First-principles data

Within r2SCAN+SOC, a lead atom occupying a tantalum lattice site (site 1 of 2) in HfTa2MoC3 in R3m (1 in 8) (remark: doubtful: it includes the strain energy of another functional's geometry) is found to have a ΔE_sub of 3.64 eV.
Within HSE06 hybrid DFT, a palladium atom occupying a rhodium lattice site in Rh6B2Sn3Bi2 in P-62m (1 in 12) (remark: doubtful: it includes the strain energy of another functional's geometry) is found to have a ΔE_sub of 0.50 eV.